{"compound": "gaseous In(OEt)⁻", "system": "doublet, anion of: ethoxoindium", "method": "ωB97X-D3(BJ)", "In-O distance [Å]": 2.109}